Simulation summary

B2GP-PLYP-D3(BJ)//ωB97X-D3(BJ) predicts that the gas-phase dissociation SiH2(NCO) → SiH(NCO) + H (remark: not checked against measurements) has a bond dissociation energy D_0 of 2.54 eV.